Calculations on ordered K0.5Rb0.5Au (Fm-3m, no. 225) with r²SCAN+rVV10 yield a Voigt–Reuss–Hill shear modulus of 9.93 GPa, an E$_{Hill}$ of 25.48 GPa, an elastic stiffness c11 of 28.69 GPa, an elastic stiffness c12 of 15.03 GPa, an elastic stiffness c44 of 12.76 GPa and a ν$_H$ of 0.283.